First-principles data

compound	space group	case	method	remark	result
SrMg2Pt	Cmcm	(001) face, 4.1 Å film	vdW-DF-C09	-	calculated electronic band gap 0.00 eV
Ir3RhIn4	I4/mmm	(100) face, 9.1 Å film	MACE-MPA-0 (machine-learned potential)	-	γ_surf 1.08 J/m²
Li2PdSb	F-43m	neutral Pd antisite on the Li site (Pd_{Li}) (next to 4 Li and 4 Pd), 32-atom cell, from the pure elements	HSE06	doubtful: it includes the strain energy of another functional's geometry	defect formation enthalpy ΔHf 0.70 eV
ScZr5Rh6	Cmmm	-	mBEEF	-	density of states within about 0.4 eV of the Fermi energy 0.868 states/eV per atom
Zr4TaN4	I4/m	-	PET-MAD-S 1.6 (machine-learned potential)	-	GH 125.9 GPa; VRH Young's modulus 315.4 GPa; elastic modulus C11 409.4 GPa; elastic modulus C12 150.0 GPa; elastic modulus C13 87.64 GPa; elastic modulus C33 445.0 GPa
TiNb2Mo5	I4/mmm	-	r²SCAN	-	cell parameter a 6.368 Å; cell length c 6.368 Å
SnTeO5	C2/c	-	r2SCAN+rVV10	-	average volume per atom 15.1 Å3/atom
LaSnSe	P4/nmm	neutral Sn antisite on the La site (Sn_{La}), 24-atom cell, from the pure elements	r2SCAN+SOC	doubtful: it includes the strain energy of another functional's geometry	defect formation enthalpy ΔHf 4.68 eV